DFT results

Compound; Case; Functional; Remark; Result
Sc-substituted m-phase Hf0.5Zr0.5O2 (P21/c) with a Sc cation fraction of 6.25% and a compensating O-vacancy fraction of 1.56%; cell and ions relaxed to zero stress, single Hf15Zr15Sc2O63 SQS cell; r2SCAN+rVV10; -; "mean Z* of Sc 3.89 e; mean Z* of Hf 5.14 e; mean Z* of Zr 5.23 e; mean Z* of O -2.59 e"
H_i in a-In-Ga-Zn-O (In:Ga:Zn = 3:1:2); q = +1, hydroxyl site: O coordinated by In (2.25 Å), In (2.27 Å), In (2.51 Å), next O 2.03 Å away from H; r2SCAN; "a learned potential made the glass; this method's wavenumbers just missed their lab check"; "O-H stretching frequency in the harmonic approximation 3492 cm⁻¹; O-H bond length 0.979 Å; q_Bader(H) 0.58 e"